First-principles data

r2SCAN meta-GGA gives orthorhombic MgAl₂S₄ (magnesium thioaluminate) (#74) a reflectivity at 58.4 nm (TDDFT) of 11.6 %, a reflectivity at 30.4 nm (TDDFT) of 0.24 %, an inverse absorption coefficient α⁻¹ at 58.4 nm from time-dependent density functional theory of 20.4 nm and an inverse absorption coefficient α⁻¹ at 30.4 nm from time-dependent density functional theory of 354.4 nm.